Computed values

Within r²SCAN+U, MnMg4O5 (C2/m, no. 12) is found to have a manganese 3d occupation number per atom of 5.2, an occupied Mn 3d band centre relative to the VBM of -2.63 eV, an oxygen 2p occupation number per atom of 5.5 and an occupied O 2p band centre relative to the VBM of -3.75 eV.
ordered In4.5Ga0.5Bi (P4/mmm, no. 123) was studied in DFT-r2SCAN, where its indium 5s occupation number per atom equals 1.4, its centroid of the occupied In 5s PDOS (EF = 0) equals -4.43 eV, its indium 5p occupation number per atom equals 1.6, its centroid of the occupied In 5p PDOS (EF = 0) equals -3.68 eV, its gallium 4s occupation number per atom equals 1.5 and its centroid of the occupied Ga 4s PDOS (EF = 0) equals -4.99 eV.